Calculated properties

Task: estimate the PBE result for sodium bismuth oxide (NaBiO₂) [C2/m].
Answer: shortest distance from Bi to another atom 2.142 Å

Task: estimate the LDA result for AgBiO2 [P21/m].
Answer: shortest distance from Bi to another atom 2.170 Å

Task: estimate the PBEsol result for bismuth iron oxide (BiFeO₃) [C2/m] (remark: not the ground state).
Answer: shortest distance from Bi to another atom 2.244 Å

Task: estimate the PBE+D3(BJ) result for α-BiI (started as C2/m (form 2)).
Answer: shortest distance from Bi to another atom 3.039 Å

Q: What does PBEsol give for bismuth antimonide (BiSb) [P2/m]?
A: The shortest distance from Bi to another atom is 2.993 Å.

Task: estimate the PBEsol result for BiVSe4 [P21/m] (started as P21/m).
Answer: shortest distance from Bi to another atom 2.754 Å

Task: estimate the PBE result for barium bismuth tantalum oxide (Ba₂BiTaO₆) [C2/m].
Answer: shortest distance from Bi to another atom 2.364 Å